Calculated properties

Crystal; Symmetry; System; Method; Remark; Result
ZrO2:Gd,Si (P21/c monoclinic), Gd on 6.25% and Si on 3.12% of cation sites, compensating vacancies on 1.56% of O sites; -; stress-free, one quasi-random Zr29Gd2SiO63 cell; r2SCAN+rVV10; -; "effective coordination number of Gd 6.5; d_mean(Gd), bond length 2.281 Å; effective coordination number of Zr 6.5; d_mean(Zr), bond length 2.134 Å; effective coordination number of Si 4.0; d_mean(Si), bond length 1.675 Å"
δ-yttrium(II) hydride; Fm-3m, #225; r2SCAN structure; DFT (PBEsol); -; "areal ballistic conductance for transport normal to the (001) plane 0.456 ×10¹⁵ S/m²; areal ballistic conductance for transport normal to the (110) plane 0.493 ×10¹⁵ S/m²; areal ballistic conductance for transport normal to the (111) plane 0.524 ×10¹⁵ S/m²"
tetragonal niobium monophosphide; I4_1md, #109; freestanding 0.93-nm-diameter nanowire oriented along the [110] direction, 20 atoms per repeat, as Nb10P10, 300 K, current along the wire; PBEsol + non-self-consistent spin-orbit coupling on rescaled r2SCAN geometries; "not checked against measurements; partly reconstructed from the ideal cut; functionals differ widely on its moments; the k-mesh may miscount a channel"; "ballistic conductance G with a rigid -0.2 eV shift of the Fermi level 3.77 G₀; ballistic conductance G with a rigid -0.1 eV shift of the Fermi level 3.47 G₀; ballistic conductance G with a rigid +0.1 eV shift of the Fermi level 4.32 G₀; ballistic conductance G with a rigid +0.2 eV shift of the Fermi level 3.21 G₀"
a shorted capacitor of tetragonal (P4mm) PbTiO3 (001) between Ag(001) electrodes; -; 17 cation planes thick, ending in TiO2, fcc Ag strained to fit the film, abrupt single-domain model, at the interface that the polarization points toward; r2SCAN+rVV10; "not checked against measurements; the electrode is strained by up to 5.0%"; "interfacial separation (outermost film cations to first electrode plane) 2.54 Å; rumpling of the electrode's first atomic plane 0.00 Å; Bader charge per unit area of the electrode half nearer the interface 0.21 e/nm²; average net Bader charge of the outermost O in the film -1.23 e; maximum height of the film's O atoms above its outermost cation plane 0.02 Å"
CH3C(CH)CH3(ads) on Ru(0001); -; -; rev-vdW-DF2; -; "nearest-neighbour C_ads–Ru_surf distance 2.05 Å; nearest-neighbour H_ads–Ru_surf distance 1.86 Å; d(C–H) in the adsorbate 1.20 Å; longest carbon-carbon bond length in the adsorbate 1.51 Å"
the gas-phase dissociative ionization e⁻ + RhHF2 → RhHF + F⁺ + 2 e⁻; -; -; ωB97M-V//ωB97X-D3(BJ); not checked against measurements; thermochemical threshold at 0 K 21.26 eV
amorphous gallium-zinc oxide (1:1 Ga:Zn); -; "O atom (of a hydroxyl; neighbours Zn at 1.95 Å (which has 3 O), Zn at 1.98 Å (4 O), Zn at 2.26 Å (5 O); H at 0.975 Å; 0.98 Å from the defect) at an O vacancy holding two H (charge +2; as one H on metal and a hydroxyl; the missing O was bonded to 2 Ga and 1 Zn; nearest metals Ga at 1.7 Å, Ga at 2.1 Å, Zn at 2.2 Å, Zn at 3.3 Å and Zn at 3.5 Å)"; r2SCAN meta-GGA; "not checked against measurements; a learned potential made the glass; without the cell's charged background, about 0.2 eV higher per unit of positive charge; with the core hole its sign may differ"; "initial-state O 1s core-level binding energy shift relative to the O average in the defect-free film 0.62 eV; ΔEB(O 1s, initial state) with respect to the same site in the defect-free cell 0.43 eV"
the reaction WOF3* → WF3* + O* on W(110); -; -; harmonic transition-state theory on optB88-vdW//rev-vdW-DF2; "the same calculation in rev-vdW-DF2 missed its lab check on barriers; the barrier may be too low, as DFT didn't follow the whole path"; "200 °C forward rate constant, log10(k/s⁻¹) 5.4; 300 °C forward rate constant, log10(k/s⁻¹) 6.7; 400 °C forward rate constant, log10(k/s⁻¹) 7.5; lg(k_rev/s⁻¹) at 300 °C, site-normalised, unit coverages 3.0"
breakdown of CH3NCH already adsorbed on molybdenum (110) into CH3N* and CH*; -; -; rev-vdW-DF2; not checked against measurements; reaction energy relative to isolated adsorbed species, without coadsorbate interactions -1.00 eV
amorphous mixed oxide of indium, gallium and zinc in the atomic proportions 5:1:6; -; "Zn atom (neighbours O at 1.88, 1.93, 1.98 and 2.07 Å; nearest metal Zn at 2.74 Å; 4.34 Å from the defect) at interstitial H (charge 0; as H on metal; nearest metals Zn at 1.7 Å, Zn at 2.0 Å, Zn at 2.5 Å, In at 2.6 Å and Zn at 3.0 Å)"; LAK on r2SCAN geometries; "a learned potential made the glass; the structure isn't a minimum in HSE06; the isotropic part lacks core polarization; this form is never the stable one in HSE06"; "⁶⁷Zn isotropic hyperfine parameter A_iso -10.6 MHz; zinc-67 principal hyperfine parameter A of smallest magnitude -4.9 MHz; principal value of A(⁶⁷Zn) with the second-largest magnitude -12.1 MHz; principal ⁶⁷Zn HFCC (largest in magnitude) -14.8 MHz"
aqueous conversion of [Ru(C2O4)(H2O)4] (octahedral, singlet, ligand bound by 2 carboxyl O) to [Ru(C2O4)(H2O)5] (octahedral, singlet, ligand bound by 1 carboxyl O); -; "balanced by liquid water; ligand, in any protonation state: oxalate"; LC-ωPBE-D3(BJ)/SMD//B3LYP-D4 with no outer waters; not checked against measurements; standard-state Gibbs free energy change (25 °C) 37.2 kJ mol⁻¹
CH3CHCH on the Al/Sc-terminated (111) surface of Al3Sc; -; -; rev-vdW-DF2; this method missed its lab check; formation energy ΔEf with respect to gaseous CH4 and H2 2.48 eV
cubic metallic rhodium; Fm-3m, #225; freestanding 1.32-nm-thick (111)-oriented thin film, 6 atomic layers, 300 K, current along [1-21]; PBEsol + non-self-consistent spin-orbit coupling on rescaled r2SCAN geometries; "not checked against measurements; functionals differ widely on its moments"; "ballistic-limit G/W (chemical potential shift Δμ = -0.2 eV) 33.4 G₀/nm; ballistic-limit G/W (chemical potential shift Δμ = -0.1 eV) 33.0 G₀/nm; ballistic-limit G/W (chemical potential shift Δμ = +0.1 eV) 29.7 G₀/nm; ballistic-limit G/W (chemical potential shift Δμ = +0.2 eV) 29.0 G₀/nm"
(42-63) twin in WC-type TaN; -; -; r2SCAN meta-GGA; a lower structure may exist; "minimum N-N separation 2.62 Å; minimum N-Ta distance 1.99 Å; minimum Ta-Ta separation 2.81 Å"
the gas-phase ion-pair formation e⁻ + PtBr2(CO) → PtBr2⁻ + CO⁺ + e⁻; -; -; PBE0-D3(BJ)//ωB97X-D3(BJ); not checked against measurements; thermochemical threshold at 0 K 12.33 eV
gaseous ReO2Cl3; -; name: trichlorodioxorhenium; binary-encounter-Bethe (BEB) theory on Hartree-Fock orbitals with an ωB97M-V threshold; "not checked against measurements; Hartree-Fock's electronic state may differ from DFT's"; "total electron-impact ionization cross section at 12 eV 0.101 Å²; total electron-impact ionization cross section at 15 eV 1.03 Å²; total electron-impact ionization cross section at 20 eV 3.99 Å²; total electron-impact ionization cross section at 30 eV 8.80 Å²; total electron-impact ionization cross section at 50 eV 13.1 Å²; total electron-impact ionization cross section at 70 eV 14.3 Å²"